Simulation summary

With r2SCAN, we obtain for a freestanding sheet of FeWO4Cl [P4/nmm] (1 layer thick) (remark: not the ground state) an E_vac − E_VBM of 8.43 eV.
With HSE06, we obtain for the (100) surface of Fr2RbNbTe4 [I-42m] (18.4 Å film) (remark: doubtful: the cells may differ in a second way, such as a distortion that only some of them made, so their differences needn't come from the stated change) an E_vac − E_VBM of 5.19 eV.
With PBEsol, we obtain for the (110) anatase HfO2 surface (4.2 Å slab) an E_vac − E_VBM of 5.34 eV.
With TASK, we obtain for a freestanding sheet of SnTeS4 [Pmn2_1] (4L) an E_vac − E_VBM of 6.08 eV.
With HSE06, we obtain for a sheet of PbZnSe2 [P63mc] (1 layer) (remark: doubtful) an E_vac − E_VBM of 3.32 eV.
Calculations on the (001) ScSeS surface [C2/m] (5.0 Å slab) with HSE06 yield an E_vac − E_VBM of 5.81 eV.
With HISS+SOC, we obtain for the (100) CaZrV2O8 surface [I-4m2] (3.5 Å slab) an E_vac − E_VBM of 8.84 eV.
With HSE06, we obtain for the (100) Cd2HgTe3 surface [Pmn2_1] (9.2 Å slab) an E_vac − E_VBM of 5.63 eV.
Calculations on the (10-11) MgBe2N2 surface [P-3m1] (13.6 Å slab) with r2SCAN+D3(BJ)-ATM yield an E_vac − E_VBM of 4.11 eV.
Calculations on the (11-20) surface of PbSe [P63/mmc] (8.4 Å film) with sX-LDA yield an E_vac − E_VBM of 4.90 eV.
With HSE06, we obtain for the (100) Tl2CdGeS4 surface [I-42m] (11.5 Å slab) an E_vac − E_VBM of 6.52 eV.
Calculations on the (11-20) ordered Rb0.8K0.2H surface [R-3m] (6.2 Å slab) with PBEsol yield an E_vac − E_VBM of 3.13 eV.